DFT results

At the r²SCAN+rVV10 with HSE06 band edges level, the I4/mmm Ba2ZnN2(110)/P3m1 CuScS2(11-20) interface shows a valence band lineup (Ba2ZnN2 measured from CuScS2) of 0.06 eV and a conduction band lineup (Ba2ZnN2 measured from CuScS2) of -0.60 eV.